{"compound": "AsSbSeTe2", "space_group": "Cm", "method": "PET-MAD-S 1.6+D3(BJ) (machine-learned potential)", "shear modulus (VRH average) [GPa]": 18.43, "aggregate Young's modulus Y (VRH) [GPa]": 46.50}
{"compound": "Pb4Nb2O9", "space_group": "P-3m1", "method": "DFT-PBE", "formation energy [eV atom⁻¹]": -1.84}
{"compound": "ordered Sn0.5Si0.5O2", "space_group": "Cmmm", "system": "+3% [010]/[100] shear strain", "method": "DFT-PBEsol", "average nearest-neighbor distance [Å]": 1.840, "shortest Sn–neighbor distance in the first coordination shell [Å]": 2.020, "longest center-to-vertex distance in the Sn coordination polyhedron [Å]": 2.080}
{"compound": "CoNi3Si4", "space_group": "R3", "method": "DFT-PBEsol", "atomic volume [Å3/atom]": 10.9}
{"compound": "Pb2SbCl", "space_group": "P4/mmm", "method": "DFT-PBE", "atomic volume [Å3/atom]": 32.5}
{"compound": "Sc2InAlN4", "space_group": "Cmmm", "method": "DFT (LDA)", "orientationally averaged effective hole mass (harmonic average) [m0]": 0.297}
{"compound": "ordered Hg0.5Zn0.5Se", "space_group": "P3m1", "system": "[0001] axis strained uniaxially by +1%", "method": "SevenNet-l3i5 (machine-learned potential)", "atomic volume [Å3/atom]": 27.3}
{"compound": "ordered ZnS0.5Se0.5", "space_group": "P-4m2", "system": "ε_biax = -0.75% in the (110) plane", "method": "Stillinger-Weber (force field)", "strain energy [meV per atom]": 0.947, "average in-plane stress (tensile positive) [GPa]": -0.944}